MeCpH adsorbed on Ir(111), MeCpH: 1-methylcyclopentadiene by rev-vdW-DF2 (remark: this method missed its lab check) => adsorption energy (negative if bound) -2.51 eV, formation energy (against CH4(g) and H2(g)) 3.96 eV
O in place of one W atom in the top plane of the W(100) surface, O relaxes off the site by RPBE on rescaled rev-vdW-DF2 geometries (remark: the same calculation in rev-vdW-DF2 missed its lab check on pure metals; metastable, as the impurity lies lower away from the site) => substitution energy (O taken from gaseous H2O minus H2, W returned to solid W) -0.46 eV, segregation energy (from the like site 4.6 Å deep, negative if this site is favored) -4.25 eV
bond-breaking step that turns adsorbed COOH into adsorbed CO2 plus hydrogen adatom on Al/Sc-terminated Al3Sc(111) by harmonic transition-state theory on RPBE//rev-vdW-DF2 => log10 of the forward rate constant in s⁻¹ (200 °C) 8.4, log10 of the forward rate constant in s⁻¹ (300 °C) 9.3, log10 of the forward rate constant in s⁻¹ (400 °C) 9.9, log10 of the backward rate constant in s⁻¹ (300 °C, per site at unit coverages) 4.0
bare Ru(0001), reaction HfI4 → HfI3* + I* at a full inhibitor layer of butanethiol (bound by BuSH → C4H9S* + ½ H2; 5.7 per nm²), less one molecule per cell,, 1.57 nm² cell, gas at 10 Pa by transition-state theory on rev-vdW-DF2//r2SCAN+rVV10 (remark: not checked against measurements; from a constrained structure, not a true saddle; the top may be a constrained point on the way into the layer; with estimated vibrations) => log10 of the rate constant of the reaction from the adsorbed state in s⁻¹ (250 °C) -16.8
(110) face of rutile SnO2 without adsorbates, reaction Sn* + NbCl5(g) → [1 Nb in Sn's place, with 1 Cl adsorbed]* + SnCl4(g) at a top Sn atom (originally bonded to 5 O), 1.29 nm² surface cell by r2SCAN+rVV10 (remark: not checked against measurements; sensitive to the slab's thickness) => reaction energy of the conversion -1.95 eV
In2RhBa (space group Cmcm), DFT-r2SCAN optimised structure, a0 < c0 < b0 by PBEsol => product ρλ of resistivity and mean free path (constant mean free path, along a) 15.5 ×10⁻¹⁶ Ω m², product ρλ of resistivity and mean free path (constant mean free path, along b) 27.5 ×10⁻¹⁶ Ω m², product ρλ of resistivity and mean free path (constant mean free path, along c) 18.4 ×10⁻¹⁶ Ω m², product ρλ of resistivity and mean free path (constant mean free path, from the conductivity's mean over directions) 19.3 ×10⁻¹⁶ Ω m²
monoclinic hafnium oxide (space group P21/c), Ni substitutional on Hf (NiHf), net magnetization 1 μB (q = +1), 2 μB (q = 0) by HSE06 (remark: the same atoms are lower as another defect; the spin is unsure; the carrier changes its orbital on the way; the host also self-traps holes; such barriers missed their lab check, and real ones can be far lower) => Marcus capture barrier (hole capture at charge 0) 0.05 eV
deprotonation of [Co(C6H5N3)(H2O)5]²⁺ in water to give [Co(C6H4N3)(H2O)5]⁺ and H⁺, ligand, in any protonation state: benzotriazole by LC-ωPBE-D3(BJ)/SMD//B3LYP-D4 with no outer waters and a literature proton hydration energy (remark: the same calculation in ωB97M-V/SMD missed its lab check; the method's mean absolute error on like measurements is 4.1 log units) => pKa at 25 °C 7.8
gaseous CHCl2Br, name: bromodichloromethane by PBE0-D3(BJ)//ωB97X-D3(BJ) (remark: not checked against measurements) => adiabatic electron affinity (the anion is in loosely held pieces) 1.37 eV, anion vertical detachment energy (the anion is in loosely held pieces) 3.61 eV
isolated neutral Li–Ti diatomic system, lowest-lying state found, classical elastic scattering, repulsive part of the interaction, vs. relative kinetic energy by scalar-relativistic CCSD(T) (remark: not checked against measurements) => momentum-transfer cross section (at 100 eV) 1.61 Å², momentum-transfer cross section (at 300 eV) 0.752 Å², momentum-transfer cross section (at 1000 eV) 0.294 Å², momentum-transfer cross section (at 3000 eV) 0.103 Å²
surface reaction CH2CH_ads → CH2_ads + CH_ads over Cu(111) by rev-vdW-DF2 (remark: this method missed its lab check) => activation barrier from the adsorbed reactant 1.62 eV
O vacancy occupied by a single H atom in amorphous In-Sn-Zn-O (In:Sn:Zn = 3:1:2), mean across sites, EF at CBM, reservoirs ½O2 and ½H2 by HSE06 (relaxed in HSE06) (remark: a learned potential made the glass; not checked against measurements; some of its traps are shallow in r2SCAN, and may ionise in a larger cell) => formation energy (charge -1) 4.55 eV
intermediate in the gas-phase formation of Rh(SiH2Cl)Cl2(PF3) from RhCl(PF3) and SiH2Cl2 via oxidative addition, triplet, with both the old and the new bonds, off the path by r2SCAN-D4//ωB97X-D3(BJ) (remark: not checked against measurements) => enthalpy at 298 K relative to the separated reactants -73.2 kJ/mol
the gas-phase dissociative ionization e⁻ + GaCl(NH2) → Ga(NH2) + Cl⁺ + 2 e⁻ by PBE0-D3(BJ)//ωB97X-D3(BJ) (remark: not checked against measurements) => thermochemical threshold energy at 0 K 15.49 eV
Sn2K (space group P63/mmc), DFT-r2SCAN optimised crystal structure by LAK + Boltzmann transport with a constant mean free path (remark: the same calculation in r2SCAN missed its lab check) => ordinary weak-field Hall coefficient at 295 K (negative if electron-like) (field along a) 0.101 ×10⁻¹⁰ m³/C, ordinary weak-field Hall coefficient at 295 K (negative if electron-like) (field along c) -4.54 ×10⁻¹⁰ m³/C, ordinary weak-field Hall coefficient at 295 K (negative if electron-like) (averaged over directions) -1.45 ×10⁻¹⁰ m³/C
perovskite SrTiO3 with 1 Sc for Ti and 1 F for O in 8 formula units, lowest arrangement found, stress-free, space group Cm, pseudocubic axes a ≤ b ≤ c by PBEsol (remark: the same calculation in r2SCAN+rVV10 missed its lab check; the cell is polar, so this may be a frozen ferroelectric's response; omits the quantum motion that keeps real SrTiO3 non-polar) => soft-mode frequency along a 35 cm-1, soft-mode frequency along b 35 cm-1, soft-mode frequency along c 125 cm-1, soft-mode share of the ionic permittivity along a 0.40, soft-mode share of the ionic permittivity along b 0.40, soft-mode share of the ionic permittivity along c 0.12